First-principles data

BEEF-vdW predicts that substitutional thallium on the aluminum site (5-fold site) in CaZn<sub>2</sub>Al<sub>2</sub> intermetallic (space group Cmme) (sublattice concentration 1/12) has an electronic density of states near the Fermi level (within about 0.4 eV) of 0.346 states/eV per atom. r2SCAN+SOC gives the titanium cobalt germanide TiCoGe<sub>2</sub> (space group P4/nmm) an electronic density of states near the Fermi level (within about 0.4 eV) of 0.562 states/eV per atom. HISS gives Si substituting for C (site 5 of 5) in TaNb9C5 (space group P3m1) (20% Si) an electronic density of states near the Fermi level (within about 0.4 eV) of 0.302 states/eV per atom. LDA gives Ti3CN2 (space group P4/nmm) an electronic density of states near the Fermi level (within about 0.4 eV) of 0.347 states/eV per atom. HSE12s predicts that MgAu<sub>8</sub>Al<sub>2</sub> intermetallic (space group P-1) has an electronic density of states near the Fermi level (within about 0.4 eV) of 0.202 states/eV per atom. r2SCAN gives a neutral copper antisite on the silicon site in strontium magnesium copper silicide SrMgCu<sub>2</sub>Si<sub>2</sub> (space group P-3m1) (24-atom supercell) an electronic density of states near the Fermi level (within about 0.4 eV) of 0.383 states/eV per atom. HISS predicts that a neutral interstitial oxygen atom in Sb<sub>5</sub>Sc<sub>6</sub>Se (space group C2/m) (36-atom supercell) has an electronic density of states near the Fermi level (within about 0.4 eV) of 0.133 states/eV per atom. HSE06 gives a neutral vacant molybdenum site (site 2 of 4) in W<sub>5</sub>Mo<sub>7</sub> intermetallic (space group P2/m) (24-atom supercell) an electronic density of states near the Fermi level (within about 0.4 eV) of 0.432 states/eV per atom.